First-principles data

MACE-MPA-0 (machine-learned potential) predicts that La6As3PSe2 (space group C2/m) has a formation energy of -1.8 eV/atom. DFT (r2SCAN) gives AlSmH6 (space group R-3m) a formation energy of -0.3 eV/atom. hybrid DFT (HSE06) predicts that Zn3Pt12Cr (space group P4/mmm) has a formation energy of -0.4 eV/atom. DFT (r2SCAN) gives Fe2Ba2NaN3 (space group C2/c) a formation energy of -0.6 eV/atom.